DFT results

crystal  space group  method  result
Na2O7W2  No. 36  r2SCAN shifted to the HSE06 gap  long-wavelength refractive index 2.10; high-frequency dielectric constant ε∞ 4.43; real part of the complex refractive index at 589 nm 2.18; long-wavelength birefringence 0.066; Δn at 589 nm 0.072; Vd 20
AsCu2LiSe4  No. 121  r2SCAN shifted to the HSE06 gap  long-wavelength refractive index 3.35; high-frequency dielectric constant ε∞ 11.3; real part of the complex refractive index at 589 nm 2.30; long-wavelength birefringence 0.307; Δn at 589 nm 0.214; energy at which direct absorption first reaches 1 per micrometre 0.93 eV
CrLi4O6Os  No. 5  r2SCAN+U shifted to the HSE06 gap  long-wavelength refractive index 2.15; high-frequency dielectric constant ε∞ 4.61; real part of the complex refractive index at 589 nm 2.24; long-wavelength birefringence 0.146; Δn at 589 nm 0.175; Vd 12
C5H7Br2ClN2O  No. 14  r2SCAN+rVV10 shifted to the HSE06 gap  long-wavelength refractive index 1.80; high-frequency dielectric constant ε∞ 3.24; real part of the complex refractive index at 589 nm 1.86; long-wavelength birefringence 0.364; Δn at 589 nm 0.429; Vd 17